Pt<sub>Al</sub> in aluminum nitride (charge 0, spin 3/2, about C3v symmetry, nucleus: N with 3 Al at 1.87 to 1.88 Å and 1 Pt at 2.09 Å, 2.09 Å from the atom with the most spin, mean of 3 alike) was studied in DD-PBE0 on HSE06 geometries, where its a<sub>iso</sub>(¹⁴N) equals 7.39 MHz, its axial part b of the ¹⁴N hyperfine interaction (A∥ = a<sub>iso</sub> + 2b) equals 3.13 MHz, its ¹⁴N quadrupole coupling constant e²qQ/h equals 2.55 MHz and its net spin within the atom's Voronoi cell equals 0.293 electrons.
Hg<sub>Ga</sub> in gallium(III) nitride (charge +1, spin 1, about Cs symmetry, nucleus: N with 3 Ga at 1.95 to 1.96 Å and 1 Hg at 2.29 Å, with the most spin, mean of 2 alike) was studied in HSE06 hybrid DFT, where its a<sub>iso</sub>(¹⁴N) equals 10.2 MHz, its axial part b of the ¹⁴N hyperfine interaction (A∥ = a<sub>iso</sub> + 2b) equals 13.1 MHz, its ¹⁴N quadrupole coupling constant e²qQ/h equals 4.16 MHz, its asymmetry parameter η equals 0.07, its net spin within the atom's Voronoi cell equals 0.556 electrons and its PAW-sphere s spin population of the atom equals 0.015 electrons.
The C<sub>N</sub>–Mg<sub>B</sub> center in h-boron nitride (No. 194) (at the measured lattice, charge +1, spin 1/2, about Cs symmetry, nucleus: N with 2 B at 1.44 Å and 1 Mg at 2.01 Å, with the most spin, mean of 2 alike) was studied in r2SCAN on HSE06 geometries (remark: in a test radical the isotropic part was over 25% off the all-electron value), where its a<sub>iso</sub>(¹⁴N) equals 59.3 MHz and its axial part b of the ¹⁴N hyperfine interaction (A∥ = a<sub>iso</sub> + 2b) equals 23.8 MHz.